A recoiling Ga atom in InGaAs2 (CuAu-ordered zinc blende structure, bonded to 4 As, 144-atom cell at 0 K, kicked along [-0.41 -1 -0.02], 41° from pointing at a bonded neighbour, on a line that passes 1.3 Å from the As atom 4.7 Å ahead) was studied in r2SCAN molecular dynamics, where its greatest kinetic energy of any other atom (after a recoil of 20.6 eV) equals 7.2 eV, its greatest kinetic energy of any other atom (after a recoil of 22.6 eV) equals 8.5 eV and its greatest kinetic energy of any other atom (after a recoil of 24.8 eV) equals 10.0 eV.